First-principles data

Sn2(PO4)Cl in Ama2 | DFT (r2SCAN) (remark: without LO-TO splitting) | highest zone-center phonon frequency 1115 cm-1
MgIn2N2 in R-3m, at 600 K | DFT (r2SCAN) | cubic forces at classical thermal displacements percent of harmonic 25 | four phonon percent of heat carrying phonons scattering 14 | tunnelling percent of conductivity 6
CaAl2As2O7 in R32 | DFT (r2SCAN) | rms displacement along one axis (O, 0 K) 6.1 pm | rms displacement along one axis (O, 300 K) 11.0 pm | rms displacement along one axis (Al, 0 K) 4.6 pm | rms displacement along one axis (Al, 300 K) 8.9 pm | rms displacement along one axis (Ca, 0 K) 5.1 pm | rms displacement along one axis (Ca, 300 K) 9.8 pm
K2Se3 in Cmc21 | r2SCAN + SOC (remark: The undoped crystal's own electrons and holes change the coefficient by 10 μV/K or more up to 10¹⁹ per cm³ at 900 K, and the second set's often at heavier doping and lower temperature too. Those values, of which some even have their sign reversed, hang on the gap, and on giving electrons and holes the same relaxation time. r2SCAN usually makes a gap too narrow. HSE06 gives these bands a gap of 1.49 eV) | undoped conductivity over relaxation time (600 K) 0.0014 ×10¹⁸ per Ω m s | undoped conductivity over relaxation time (900 K) 0.052 ×10¹⁸ per Ω m s
Mg2ZnP2 in P3m1 | DFT (r2SCAN) | rms displacement along one axis at 0 K (Mg) 0.062 Å | rms displacement along one axis at 0 K (Zn) 0.049 Å | rms displacement along one axis at 0 K (P) 0.051 Å
CaSn4Te5 in I4/mmm | HSE06 + SOC | undoped Seebeck coefficient (a, 300 K) 152 μV/K | undoped Seebeck coefficient (a, 600 K) 125 μV/K | undoped Seebeck coefficient (a, 900 K) 106 μV/K | undoped Seebeck coefficient (c, 300 K) 190 μV/K | undoped Seebeck coefficient (c, 600 K) 70 μV/K | undoped Seebeck coefficient (c, 900 K) 39 μV/K
Ba2ZnV2O8 in P21/c | DFT (r2SCAN) | strongest infrared line 823 cm-1 | strongest infrared line's intensity 1137 km/mol | total infrared intensity 8397 km/mol | highest polar longitudinal frequency 948 cm-1
Bi10Mo3O24 in C2 | DFT (r2SCAN) | largest Pockels coefficient 1.99 pm/V | largest n3r 23.1 pm/V | largest n3r over the permittivity along the field 0.84 pm/V
CaMgGe in P-62m | HSE06 + SOC | undoped carriers of each sign (300 K) 1.8e+16 per cm³ | undoped carriers of each sign (600 K) 7.7e+17 per cm³ | undoped carriers of each sign (900 K) 4.6e+18 per cm³
WC-type MoC | DFT (r2SCAN) | mean linear thermal expansion (100 K) 1.0 ppm/K | mean linear thermal expansion (200 K) 2.8 ppm/K | mean linear thermal expansion (300 K) 4.0 ppm/K | mean linear thermal expansion (400 K) 4.7 ppm/K | mean linear thermal expansion (500 K) 5.1 ppm/K | mean linear thermal expansion (700 K) 5.5 ppm/K; vs measured: MoC (phase not stated): linear thermal expansion coefficient 5.7 10⁻⁶/K (293 to 1273 K)
LaNiO2 in P4/mmm, at 300 K | r2SCAN+U | frequency below which heat is carried in 100 nm grains (50%) 115 cm-1 | frequency below which heat is carried in 100 nm grains (90%) 400 cm-1
grossite (CaAl4O7) | DFT (r2SCAN) | vibrational free energy (50 K) 86 meV/atom | vibrational free energy (100 K) 85 meV/atom | vibrational free energy (200 K) 80 meV/atom | vibrational free energy (298 K) 68 meV/atom | vibrational free energy (600 K) 1 meV/atom | vibrational free energy (1000 K) -141 meV/atom